DFT results

At the r²SCAN level, the Sn–N complex (Sn_Hf–Nᵢ) in monoclinic HfO₂ [P2₁/c] (charge-state-specific ground-state geometry) (remark: not checked against measurements) shows an acceptor ionization energy (-/0) of 1.77 eV, a pressure coefficient of the energy separation from the VBM up to the (0/-1) level of 14 meV/GPa and a pressure coefficient of the energy separation from the (0/-1) level up to the CBM of -9 meV/GPa.